Ru/o-Hf₀.₅Zr₀.₅O₂/Ru stack in short circuit ((111)-oriented Pca2_1 film, (0001)-oriented metal), 6 cation planes thick, ordered alloy, hcp Ru strained to fit the film, abrupt single-domain model, polarization counted from cubic fluorite, with 1/2 O added for each outermost cation at its top interface, polarized toward the top interface, at the interface that the polarization points away from
functional: r2SCAN+rVV10
remark: not checked against measurements
vertical distance between the outermost film cations and the electrode's surface plane: 2.90 Å
out-of-plane buckling of the electrode's atomic layer adjacent to the film: 0.16 Å
electrode Bader charge (half nearest the interface): 1.46 e/nm²
average net Bader charge of the outermost O in the film: -1.24 e
maximum height of the film's O atoms above its outermost cation plane: 1.00 Å

W/o-Hf₀.₅Zr₀.₅O₂/W stack in short circuit ((001)-oriented Pca2_1 film, (110)-oriented metal), 8 cation planes thick, ordered alloy, bcc W strained to fit the film, abrupt single-domain model, polarization counted from cubic fluorite, with 1/2 F added for each outermost cation at its top interface, polarized away from the top interface, at the interface that the polarization points away from
functional: r2SCAN+rVV10
remark: not checked against measurements
vertical distance between the outermost film cations and the electrode's surface plane: 3.10 Å
out-of-plane buckling of the electrode's atomic layer adjacent to the film: 0.38 Å
electrode Bader charge (half nearest the interface): 5.12 e/nm²
average net Bader charge of the outermost F in the film: -0.79 e
average net Bader charge of the outermost O in the film: -1.23 e
maximum height of the film's F atoms above its outermost cation plane: 1.20 Å

tetragonal BaTiO₃(001) thin film (space group P4mm) with gold (001) top and bottom electrodes shorted together, 16 cation planes thick, ending in TiO2 below and BaO above, fcc Au strained to fit the film, abrupt single-domain model, polarized toward the top interface, at the interface that the polarization points away from
functional: r2SCAN+rVV10
remark: not checked against measurements
vertical distance between the outermost film cations and the electrode's surface plane: 2.52 Å
out-of-plane buckling of the electrode's atomic layer adjacent to the film: 0.00 Å
electrode Bader charge (half nearest the interface): 0.73 e/nm²
average net Bader charge of the outermost O in the film: -1.20 e
maximum height of the film's O atoms above its outermost cation plane: 0.14 Å

short-circuited TiB₂(0001)/Al₀.₇₅Sc₀.₂₅N(0001)/TiB₂(0001) capacitor with a wurtzite film and Ti-terminated electrodes, 8 cation planes thick, ordered alloy with zigzag chains of the rarer cation, AlB2-type TiB2 strained to fit the film, abrupt single-domain model, at the interface that the polarization points away from
functional: r2SCAN+rVV10
remark: not checked against measurements; the electrode is strained by up to 6.8%
vertical distance between the outermost film cations and the electrode's surface plane: 2.55 Å
out-of-plane buckling of the electrode's atomic layer adjacent to the film: 0.03 Å
electrode Bader charge (half nearest the interface): 4.71 e/nm²
average net Bader charge of the outermost N in the film: -2.15 e
maximum height of the film's N atoms above its outermost cation plane: 0.59 Å

a shorted capacitor of polar (Pca21) ZrO2 (001) between Ta-ended TaC(111) electrodes, 8 cation planes thick, rock-salt TaC strained to fit the film, abrupt single-domain model, polarization counted from cubic fluorite, at the interface that the polarization points away from
functional: r2SCAN+rVV10
remark: not checked against measurements
vertical distance between the outermost film cations and the electrode's surface plane: 2.94 Å
out-of-plane buckling of the electrode's atomic layer adjacent to the film: 0.14 Å
electrode Bader charge (half nearest the interface): 5.12 e/nm²
average net Bader charge of the outermost O in the film: -1.35 e
maximum height of the film's O atoms above its outermost cation plane: 1.64 Å

(0001)-oriented wurtzite AlN between shorted (111)-oriented tantalum electrodes, 8 cation planes thick, bcc Ta strained to fit the film, abrupt single-domain model, at the interface that the polarization points toward
functional: r2SCAN+rVV10
remark: not checked against measurements; an electrode reconstructed; the film reconstructed here
vertical distance between the outermost film cations and the electrode's surface plane: 1.99 Å
out-of-plane buckling of the electrode's atomic layer adjacent to the film: 0.03 Å
electrode Bader charge (half nearest the interface): -0.98 e/nm²
average net Bader charge of the outermost N in the film: -2.40 e
maximum height of the film's N atoms above its outermost cation plane: -0.52 Å

(0001)-oriented wurtzite ZnO between shorted (111)-oriented platinum electrodes, 8 cation planes thick, fcc Pt strained to fit the film, abrupt single-domain model, at the interface that the polarization points away from
functional: r2SCAN+rVV10
remark: not checked against measurements
vertical distance between the outermost film cations and the electrode's surface plane: 2.71 Å
out-of-plane buckling of the electrode's atomic layer adjacent to the film: 0.26 Å
electrode Bader charge (half nearest the interface): 1.98 e/nm²
average net Bader charge of the outermost O in the film: -1.13 e
maximum height of the film's O atoms above its outermost cation plane: 0.59 Å

orthorhombic (Pca2_1) HfO₂(001) ferroelectric capacitor with W-terminated WN(0001) electrodes at zero bias, 8 cation planes thick, NiAs-type WN strained to fit the film, abrupt single-domain model, polarization counted from cubic fluorite, at the interface that the polarization points away from
functional: r2SCAN+rVV10
remark: not checked against measurements; the electrode is strained by up to 6.7%
vertical distance between the outermost film cations and the electrode's surface plane: 2.70 Å
out-of-plane buckling of the electrode's atomic layer adjacent to the film: 0.30 Å
electrode Bader charge (half nearest the interface): 3.75 e/nm²
average net Bader charge of the outermost O in the film: -1.27 e
maximum height of the film's O atoms above its outermost cation plane: 1.80 Å